Simulation summary

## thermal atomic layer deposition of Ru on Ru(0001) from Ru(chd)(CO)3 and CH3CH(CH3)OH, with the metal precursor dosed first, doses: 10 Pa for 2 s then 100 Pa for 10 s, with 5 s purges, chd: 1,3-cyclohexadiene
a mean-field microkinetic model on r²SCAN+rVV10//rev-vdW-DF2 (worse than guessing on published processes) results
remark: this model missed its lab check; the model has no sink for the precursor's carbon, so any that stays limits growth; unlimited, CVD-like growth from an endless supply of gas, with solid C favoured
net Ru GPC at 200 °C: 1.8 atoms/nm²
net Ru GPC at 300 °C: 160 atoms/nm²
net Ru GPC at 400 °C: 12000 atoms/nm²